Calculated properties

DFT-LDA gives Cu2CaGeTe4 (I-42m) a heat of formation of -0.3 eV atom⁻¹. revTPSS predicts that AgYSe2 (C2/m, No. 12) (remark: doubtful: it includes the strain energy of another functional's geometry) has a heat of formation of -1.2 eV atom⁻¹. DFT (PBEsol) gives GaMoN2 (P3m1, No. 156) a heat of formation of -0.3 eV atom⁻¹. DFT-LDA gives Zn2RuY3 (P4/mmm, No. 123) (remark: doubtful: it includes the strain energy of another functional's geometry) a heat of formation of -0.4 eV atom⁻¹.